DFT results

Au2Cl2S [P-1, triclinic] by r²SCAN+rVV10 -> E above hull 0.0 meV/atom, cohesive energy (E_coh) 2.97 eV per atom, crystal density 7.43 g/cm3, formation enthalpy with spin-orbit coupling -0.300 eV per atom